ethylenediamine-assisted hydrolysis of the Si–O bond in the low-k organosilicate cluster model Si(CH3)(OH)2–OSiH3 in aqueous solution, 3 further explicit waters, etchant at 1 mol/L, associative path by B3LYP-D4/C-PCM (remark: this method missed its lab check) => ΔG at 25 °C from the lower to the upper of the two points defining the ωB97M-V barrier 58.9 kJ/mol
the aqueous cleavage of the Si-O bond of Si(CH2Cl)(OH)2-OSiH3 (a cluster model of a low-k film or a silane's monolayer) by water, 3 further explicit waters, in pure water, associative path by B3LYP-D4/C-PCM (remark: this method missed its lab check) => ΔG at 25 °C from the lower to the upper of the two points defining the ωB97M-V barrier 96.9 kJ/mol
the aqueous oxidation of the Ge-Ge bond of Ge(GeH3)(SiH3)(OH)-GeH3 (a cluster model of SiGe) by peracetic acid, 3 further explicit waters, etchant at 1 mol/L, one-step oxidation by B3LYP-D4/C-PCM (remark: this method missed its lab check; B3LYP-D4 and ωB97M-V disagree, so the saddle may be misplaced; ωB97M-V's barriers for Ge and SiGe are far above those from measured etch rates) => ΔG at 25 °C from the lower to the upper of the two points defining the ωB97M-V barrier 99.7 kJ/mol
aqueous cleavage of the Si-O bond of Si(OCH3)2(CH2OC(O)(C(CH3)(=CH2)))-OCH3 by OH⁻, 3 further explicit waters, etchant at 1 mol/L, associative path by B3LYP-D4/C-PCM (remark: this method missed its lab check) => ΔG at 25 °C from the lower to the upper of the two points defining the ωB97M-V barrier 60.8 kJ/mol
aqueous Si–N bond hydrolysis in the silicon nitride model cluster Si(NH2)3-NHSiH3 with assistance from H2PO4⁻, 3 further explicit waters, etchant at 1 mol/L, associative path by B3LYP-D4/C-PCM (remark: this method missed its lab check; another path, with a much lower barrier, may be taken instead; ωB97M-V's Si-N barriers are far below those from measured etch rates) => ΔG at 25 °C from the lower to the upper of the two points defining the ωB97M-V barrier 27.8 kJ/mol
hydrolytic cleavage of the Si–Cl bond in SiCl(OH)2-Cl in liquid water, 3 further explicit waters, in pure water, associative path by B3LYP-D4/C-PCM (remark: this method missed its lab check) => ΔG at 25 °C from the lower to the upper of the two points defining the ωB97M-V barrier 41.6 kJ/mol
Ge(GeH3)2(OH)-H oxidation at the Ge-H bond (Ge cluster model, oxidant: H2O2, solvent: water), 3 further explicit waters, etchant at 1 mol/L, one-step oxidation by B3LYP-D4/C-PCM (remark: this method missed its lab check; B3LYP-D4 and ωB97M-V disagree, so the saddle may be misplaced; ωB97M-V's barriers for Ge and SiGe are far above those from measured etch rates) => ΔG at 25 °C from the lower to the upper of the two points defining the ωB97M-V barrier 109.0 kJ/mol
aqueous Si-H hydrolysis of the SiGeSn model cluster Si(SiH3)(SnH3)(OH)-H by H2O, 3 further explicit waters, in pure water, direct path with no adduct by B3LYP-D4/C-PCM (remark: this method missed its lab check) => ΔG at 25 °C from the lower to the upper of the two points defining the ωB97M-V barrier 118.8 kJ/mol
the aqueous oxidation of the Si-H bond of Si(OH)3-H by H2O2, 3 further explicit waters, etchant at 1 mol/L, multistep oxidation by B3LYP-D4/C-PCM (remark: this method missed its lab check) => ΔG at 25 °C from the lower to the upper of the two points defining the ωB97M-V barrier 104.6 kJ/mol
aqueous Si-O scission with H2F3⁻ as the etching species (Si(OH)2F-OSi(OH)3 cluster for SiO2), 3 further explicit waters, etchant at 1 mol/L, associative path by B3LYP-D4/C-PCM (remark: this method missed its lab check) => ΔG at 25 °C from the lower to the upper of the two points defining the ωB97M-V barrier 27.8 kJ/mol
H2F3⁻-induced rupture of the Si–Si bond in the model silicon cluster SiH3-SiH3 in water, 3 further explicit waters, etchant at 1 mol/L, associative path by B3LYP-D4/C-PCM (remark: this method missed its lab check) => ΔG at 25 °C from the lower to the upper of the two points defining the ωB97M-V barrier 110.8 kJ/mol
neutral Si–N bond hydrolysis in Si(CH3)(OH)2–NHSiH3 (SiCN cluster model) in water, 3 further explicit waters, in pure water, associative path by B3LYP-D4/C-PCM (remark: this method missed its lab check; ωB97M-V's Si-N barriers are far below those from measured etch rates) => ΔG at 25 °C from the lower to the upper of the two points defining the ωB97M-V barrier 102.8 kJ/mol
Si-O bond breaking by aqueous H3PO4 etchant in a Si(OH)3-OB(OH)2 cluster model of BSG (borosilicate glass), 3 further explicit waters, etchant at 1 mol/L, associative path by B3LYP-D4/C-PCM (remark: this method missed its lab check) => ΔG at 25 °C from the lower to the upper of the two points defining the ωB97M-V barrier 58.2 kJ/mol
aqueous Ge-Si scission with OH⁻ as the etching species (GeH3-SiH3 cluster for SiGe), 3 further explicit waters, etchant at 1 mol/L, direct path with no adduct by B3LYP-D4/C-PCM (remark: this method missed its lab check; ωB97M-V's barriers for Ge and SiGe are far above those from measured etch rates) => ΔG at 25 °C from the lower to the upper of the two points defining the ωB97M-V barrier 129.3 kJ/mol
rupture of the silicon–oxygen bond of the low-k organosilicate model compound Si(OSiH3)2(CH3)-OSiH3 by NH3 in an aqueous medium, 3 further explicit waters, etchant at 1 mol/L, associative path by B3LYP-D4/C-PCM (remark: this method missed its lab check) => ΔG at 25 °C from the lower to the upper of the two points defining the ωB97M-V barrier 135.3 kJ/mol
aqueous Ge-Si scission with NH2O⁻ as the etching species (GeH2(SiH3)-SiH3 cluster for SiGe), 3 further explicit waters, etchant at 1 mol/L, direct path with no adduct by B3LYP-D4/C-PCM (remark: this method missed its lab check; ωB97M-V's barriers for Ge and SiGe are far above those from measured etch rates) => ΔG at 25 °C from the lower to the upper of the two points defining the ωB97M-V barrier 137.9 kJ/mol
Ge-H cleavage by OH⁻(aq) in Ge(OH)3-H, 3 further explicit waters, etchant at 1 mol/L, associative path by B3LYP-D4/C-PCM (remark: this method missed its lab check; ωB97M-V's barriers for Ge and SiGe are far above those from measured etch rates) => ΔG at 25 °C from the lower to the upper of the two points defining the ωB97M-V barrier 108.9 kJ/mol
silicon nitride wet-etch step in which aqueous F⁻ with NH4⁺ breaks the Si-N bond of the model cluster Si(NH2)3-NH2, 3 further explicit waters, etchant at 1 mol/L, its parts already together, associative path by B3LYP-D4/C-PCM (remark: this method missed its lab check; ωB97M-V's Si-N barriers are far below those from measured etch rates) => ΔG at 25 °C from the lower to the upper of the two points defining the ωB97M-V barrier 50.7 kJ/mol
aqueous cleavage of the Si-O bond of SiF3-OSi(CH3)3 (a cluster model of a silylated oxide or low-k film) by water (helped by H3PO4), 3 further explicit waters, etchant at 1 mol/L, associative path by B3LYP-D4/C-PCM (remark: this method missed its lab check) => ΔG at 25 °C from the lower to the upper of the two points defining the ωB97M-V barrier 52.8 kJ/mol
wet chemical oxidation of the Ge-Si bond in SiGe (cluster model GeH(GeH3)2-SiH3) by aqueous H2O2, 3 further explicit waters, etchant at 1 mol/L, multistep oxidation by B3LYP-D4/C-PCM (remark: this method missed its lab check; ωB97M-V's barriers for Ge and SiGe are far above those from measured etch rates) => ΔG at 25 °C from the lower to the upper of the two points defining the ωB97M-V barrier 127.8 kJ/mol
Si–Si bond scission by HF2⁻ in water for the silicon model cluster SiH2(SiH3)–SiH3, 3 further explicit waters, etchant at 1 mol/L, associative path by B3LYP-D4/C-PCM (remark: this method missed its lab check; rough, as its top isn't a saddle) => ΔG at 25 °C from the lower to the upper of the two points defining the ωB97M-V barrier 129.6 kJ/mol
aqueous cleavage of the Si-O bond of Si(CH3)(OH)2-OSiH3 (a cluster model of a low-k organosilicate) by water (helped by H2PO4⁻), 3 further explicit waters, etchant at 1 mol/L, associative path by B3LYP-D4/C-PCM (remark: this method missed its lab check) => ΔG at 25 °C from the lower to the upper of the two points defining the ωB97M-V barrier 87.0 kJ/mol
aqueous Si-Sn scission with OH⁻ as the etching species (SiH3-SnH3 cluster for SiGeSn), 3 further explicit waters, etchant at 1 mol/L, associative path by B3LYP-D4/C-PCM (remark: this method missed its lab check) => ΔG at 25 °C from the lower to the upper of the two points defining the ωB97M-V barrier 62.2 kJ/mol
aqueous SiH3-NHSiH3 + OH⁻ reaction (Si–N cleavage, cluster model of hydrogen-rich nitride or polysilazane), 3 further explicit waters, etchant at 1 mol/L, associative path by B3LYP-D4/C-PCM (remark: this method missed its lab check; ωB97M-V's Si-N barriers are far below those from measured etch rates) => ΔG at 25 °C from the lower to the upper of the two points defining the ωB97M-V barrier 49.7 kJ/mol